{"formula": "a free-standing (001) film of 6 cation layers cut from monoclinic (P21/c) HfO2", "case": "2×1 cell, bare, doped with 2 N for O and 1 O vacancy per 53 Å² cell, dopants in the second cation layer", "xc": "r²SCAN on r²SCAN+rVV10 geometries", "remark": "not checked against measurements", "solution energy (taking up NH3 and giving off H2O) [eV per N]": 3.355, "change on doping in the vacuum-level step (face near the dopants minus far face) [eV]": -0.19}
{"formula": "Pca2_1 ZrO2 (001) slab in vacuum (6 cation layers)", "case": "polar axis c, 1×2 cell, with 2 × (OH⁻ added on the positive face and H⁺ added on the negative face), doped with 2 N for O and 1 O vacancy per 53 Å² cell, dopants in the middle layers", "xc": "one-shot HSE06 on r²SCAN+rVV10 orbitals and geometries", "remark": "not checked against measurements; the doped film is only metastable", "solution energy (taking up NH3 and giving off H2O) [eV per N]": 2.870}
{"formula": "freestanding (101)-oriented tetragonal Hf0.5Zr0.5O2 (P42/nmc) thin film with a thickness of 6 cation layers", "case": "indexed on a 3.6 × 3.6 × 5.2 Å cell, Hf and Zr in alternate planes, bare, doped with 2 N for O and 1 O vacancy per 45 Å² cell, dopants in the outermost cation layer", "xc": "PBEsol on r²SCAN+rVV10 geometries", "remark": "not checked against measurements; the doped film is only metastable", "solution energy (taking up NH3 and giving off H2O) [eV per N]": 2.366, "change on doping in the vacuum-level step (face near the dopants minus far face) [eV]": 0.18}